Computed values

Task: estimate the r2SCAN+rVV10 result for tetragonal AgCuIn2Se4 (No. 82).
Answer: nearest-neighbour Cu–Se distance 2.41 Å, nearest-neighbour In–Se distance 2.60 Å and nearest-neighbour Ag–Se distance 2.62 Å

Q: What does r2SCAN meta-GGA give for orthorhombic Ba2La2O5 (No. 62)?
A: The electron effective mass is 0.61 m0.

Task: estimate the r2SCAN meta-GGA result for tetragonal Ti2CuZn (No. 123).
Answer: Ti 3d PDOS per atom integrated over occupied states 3.1, occupied Ti 3d band center relative to the Fermi level -1.66 eV, Cu 3d PDOS per atom integrated over occupied states 9.6, occupied Cu 3d band center relative to the Fermi level -3.57 eV, Zn 3d PDOS per atom integrated over occupied states 9.9 and occupied Zn 3d band center relative to the Fermi level -7.33 eV

Task: estimate the r2SCAN meta-GGA result for monoclinic V2Ni3Pd2 (No. 12).
Answer: ρλ figure of merit along the worst transport axis 28.9 ×10⁻¹⁶ Ω m²

Task: estimate the r2SCAN meta-GGA result for rhombohedral In2Ta2NbS6 (No. 155).
Answer: In 5s PDOS per atom integrated over occupied states 1.7, occupied In 5s band center relative to the Fermi level -3.79 eV, In 5p PDOS per atom integrated over occupied states 1.1, Ta 5d PDOS per atom integrated over occupied states 3.9, Nb 4d PDOS per atom integrated over occupied states 4.1 and S 3p PDOS per atom integrated over occupied states 4.5

Task: estimate the r2SCAN meta-GGA result for ZnInGaS4 (I-4).
Answer: electron effective mass 0.25 m0

Q: What does r2SCAN+U give for Cs7Ni4F15 (P21/c)?
A: The average net Bader charge per Cs atom is 0.91 e, the average net Bader charge per Ni atom is 1.46 e and the average net Bader charge per F atom is -0.82 e.

Task: estimate the r2SCAN meta-GGA result for monoclinic Ba7AgAu4 (No. 8).
Answer: nearest-neighbour Ba–Au distance 3.24 Å and nearest-neighbour Ba–Ag distance 3.34 Å

Q: What does r2SCAN+U give for rhombohedral BaCo3V2O8(OH)2 (No. 166)?
A: The shear modulus of elasticity is 37.6 GPa, the elastic modulus (E) is 99.8 GPa, the Poisson ratio is 0.33, the density is 4.51 g/cc, the B is 95.9 GPa and the universal anisotropy factor AU is 0.35.

Task: estimate the r2SCAN+rVV10 result for ReF7 (P-1).
Answer: electron effective mass 10.00 m0

Q: What does r2SCAN+rVV10 give for rhombohedral Ce6US12 (No. 148)?
A: The cerium site moment is 0.83 Bohr magnetons and the uranium site moment is 1.29 Bohr magnetons.

Q: What does r2SCAN+rVV10 give for orthorhombic SeS (selenium monosulfide) (No. 19)?
A: The cell volume per atom is 26.2 A^3/atom.

Q: What does HSE06 hybrid DFT give for K2Sn2S5 (C2/c)?
A: The theoretical direct gap Eg^dir is 2.62 eV, the theoretical Eg (with SOC) is 2.40 eV and the theoretical smallest same-k valence-to-conduction gap with SOC is 2.62 eV.
When it is measured, the band gap is 2.36 eV (monoclinic).

Task: estimate the r2SCAN meta-GGA result for orthorhombic Ba5HfN4F2 (No. 38).
Answer: valence-band separation Ev1 − Ev2 0.02 eV

Task: estimate the r2SCAN meta-GGA result for tetragonal Y2Co3CuGe4 (No. 115).
Answer: ρλ figure of merit along the worst transport axis 39.7 ×10⁻¹⁶ Ω m²

Task: estimate the r2SCAN meta-GGA result for tetragonal FeCoRh4Ga2 (No. 123).
Answer: σ_abs/V for a small spherical nanoparticle in water at λ = 400–700 nm 11 μm²/μm³ and σ_abs/V for a small spherical nanoparticle in water at λ = 700–1350 nm 3.6 μm²/μm³

Task: estimate the r2SCAN meta-GGA result for cubic Sr2FeH6 (No. 225).
Answer: average net Bader charge per Sr atom 1.49 e, average net Bader charge per Fe atom 0.40 e and average net Bader charge per H atom -0.56 e

Q: What does r2SCAN meta-GGA give for monoclinic AsO2 (arsenic dioxide) (No. 15)?
A: The nearest-neighbour As–O distance is 1.81 Å.

Q: What does r2SCAN meta-GGA give for tetragonal Zr4NiZn (No. 97)?
A: The intraband plasma frequency is 3.32 eV, the square root of the mean-square Fermi velocity is 2.64 ×10⁵ m/s, the product of electrical resistivity ρ and carrier mean free path λ is 12.9 ×10⁻¹⁶ Ω m², the minimum plasma frequency is 3.10 eV, the ωp,max is 3.71 eV and the figure of merit ρλ along the optimal transport axis is 11.0 ×10⁻¹⁶ Ω m².

Q: What does r2SCAN shifted to the HSE06 gap give for orthorhombic Na3Ac2(BO3)3 (No. 38)?
A: The refractive index along the a axis at 589 nm is 1.70, the nb(589 nm) is 1.70 and the refractive index nc at 589 nm is 1.69.

Task: estimate the r2SCAN meta-GGA result for orthorhombic SrAgSi2 (No. 63).
Answer: shear modulus of elasticity 48.1 GPa, elastic modulus (E) 117 GPa, Poisson ratio 0.22, density 4.93 g/cc, B 68.8 GPa and universal anisotropy factor AU 0.17

Task: estimate the r2SCAN meta-GGA result for Ba4SrCa3 (Pmn21).
Answer: magnetization M 0.01 Bohr magnetons per atom

Q: What does r2SCAN shifted to the HSE06 gap give for orthorhombic Cs2Be3Se4 (No. 72)?
A: The photon energy hν at the 1 per micron onset of direct absorption is 4.31 eV, the theoretical optical absorption onset relative to Eg is 0.78 eV, the photon energy hν at the 10 per micron onset of direct absorption is 5.03 eV, the α at 589 nm (direct transitions only) is 0.00 per μm and the ideal PCE at 0.5 μm absorber thickness (direct transitions only) is 0.0 %.

Q: What does r2SCAN meta-GGA give for LiSiF5 (C2/c)?
A: The valence-band separation Ev1 − Ev2 is 0.00 eV.

Q: What does r2SCAN meta-GGA give for BaCa (Fd-3m)?
A: The average net Bader charge per Ba atom is 0.48 e.

Q: What does r2SCAN meta-GGA give for Ce4Y2O11 (P-4m2)?
A: The cell volume per atom is 14.0 A^3/atom.

Task: estimate the r2SCAN meta-GGA result for tetragonal TaSiAs (No. 129).
Answer: average atomic basin volume of tantalum from Bader analysis 13.7 Å3, average atomic basin volume of silicon from Bader analysis 15.1 Å3 and average atomic basin volume of arsenic from Bader analysis 19.4 Å3

Task: estimate the r2SCAN+U+rVV10 result for tetragonal Rb2NiCl5 (No. 107).
Answer: me* in the ab plane 2.2 m0

Task: estimate the r2SCAN+rVV10 result for Sc4Bi3As (Cmmm).
Answer: shear modulus of elasticity 41.5 GPa, elastic modulus (E) 104 GPa, Poisson ratio 0.26, density 7.30 g/cc, B 71.8 GPa and universal anisotropy factor AU 0.86

Task: estimate the r2SCAN+U result for Fe3V2W(PO4)6 (R3).
Answer: nearest-neighbour P–O distance 1.50 Å, nearest-neighbour Fe–O distance 1.92 Å, nearest-neighbour W–O distance 1.92 Å and nearest-neighbour V–O distance 2.15 Å

Task: estimate the r2SCAN meta-GGA result for orthorhombic LiCuPa2S5 (No. 36).
Answer: mh* along a 5.9 m0, c-axis hole mass mh,c 8.2 m0 and b-axis hole mass mh,b 16 m0

Q: What does r2SCAN meta-GGA give for monoclinic CeAgO(AsO4) (No. 15)?
A: The m* of holes at 10° from the c-axis is 3.7 m0, the hole effective mass at 10° from the normal to the bc plane is 12 m0 and the b-axis hole mass mh,b is 16 m0.